Computed values

Q: What does DFT-PBEsol give for anatase TiO2 with 3 V for Ti and 1 Li for Ti in 16 formula units (lowest arrangement found, stress-free, space group P1, the ideal anatase cell's axes a ≤ b) (remark: not checked against measurements)?
A: The unit-cell dimension a is 3.762 Å, the b is 3.783 Å, the lattice parameter c is 9.436 Å, the V/Z is 33.58 Å3 and the largest absolute difference between a cell angle and 90° is 0.5 °.